Compound	Space group	observed	Theory	Lattice constant a [Å]	Density [g/cm³]	Mean distance to the nearest neighbour [Å]	Shortest distance between two atoms [Å]
B2 AuMg	Pm-3m	a = 3.27 Å (cP2)	DFT (PBEsol)	3.257	10.64	2.820	2.820